Calculated properties

When the reaction HF* → F* + H* on Mo(110) precovered with 7.1 F per nm² (1.12 nm² cell) is calculated with harmonic transition-state theory on rev-vdW-DF2 (remark: this method missed its lab check on clean surfaces' barriers; any barrier to entering the layer is left out), the log10 of the reaction probability per collision from the gas (300 °C, if the layer doesn't block it) is -3.3.
When the reaction Ru(PhEt)(chd)* → Ru(PhEt)* + chd* on Ru(0001) precovered with 1.3 PhEt per nm² (1.59 nm² cell, PhEt: ethylbenzene, chd: 1,3-cyclohexadiene) is calculated with harmonic transition-state theory on RPBE//rev-vdW-DF2 (remark: the path may rise further; any barrier to entering the layer is left out; only an estimate, as no saddle converged; may be too fast, as any rise to the separated fragments isn't counted), the log10 of the reaction probability per collision from the gas (300 °C, if the layer doesn't block it) is -26.0.